- Pd2AgAuZn [Cmcm, No. 63]: DFT (r2SCAN) volume 15.5 Å3/atom